First-principles data

With GGA-PBEsol, we obtain for a foreign Sb atom on the (111) crystal face of Cu (Fm-3m, #225) (unreconstructed, with the B step (close-packed, with a triangular microfacet), on the vicinal (332) surface with terraces 11.7 Å wide, one Sb per 7.6 Å of step, with Sb as an adatom on the terrace, in an hcp hollow) a Δz above the unrelaxed top layer of the terrace of 1.95 Å and a nearest Sb–Cu separation of 2.50 Å.